Simulation summary

We ran r²SCAN+rVV10 shifted to the HSE06 gap on Rb2Sb4S7 in P21/c and found that its long-wavelength refractive index is 2.77, its ion-clamped dielectric constant is 7.65, its refractive index at 589 nm is 3.35, its birefringence in the long-wavelength limit is 0.523, its optical anisotropy Δn (589 nm) is 1.045 and its lowest photon energy with direct absorption coefficient α_dir ≥ 1 μm⁻¹ is 2.17 eV.